Q: What does DFT (PBEsol) give for YMnCo in Imma, #74 (under biaxial strain of -2% in the (001) plane)?
A: The V/N is 14.9 Å^3/atom.

Q: What does PET-OMat-S (machine-learned potential) give for SnGe3Se4 in C2/m, #12 (under biaxial strain of -0.5% in the (001) plane)?
A: The V/N is 23.9 Å^3/atom.